| Compound | Symmetry | Theory | Result |
|---|---|---|---|
| Y12Ni5Sn | Immm | r2SCAN meta-GGA | ε2 at 0.5 eV excluding the intraband (Drude) term 52; ε2 at 0.75 eV excluding the intraband (Drude) term 38; ε2 at 1 eV excluding the intraband (Drude) term 41; ε2 at 1.25 eV excluding the intraband (Drude) term 27; ε2 at 1.5 eV excluding the intraband (Drude) term 23; ε2 at 2 eV excluding the intraband (Drude) term 17 |
| La2IrIn | Cmcm | r2SCAN meta-GGA | ε2 at 3 eV excluding the intraband (Drude) term 12; ε2 at 5 eV excluding the intraband (Drude) term 8.8 |
| FePdPt2 | P4/mmm | r2SCAN meta-GGA | ε2 at 3 eV excluding the intraband (Drude) term 13; ε2 at 5 eV excluding the intraband (Drude) term 5.5 |
| Y3Mg3Au2Zn | P-62m | r2SCAN meta-GGA | ε2 at 3 eV excluding the intraband (Drude) term 7.7; ε2 at 5 eV excluding the intraband (Drude) term 6.6 |